Computed values

Within r²SCAN, trigonal InZnLiF6(11-20) surface (space group P321) is found to have a surface energy of 0.62 J/m².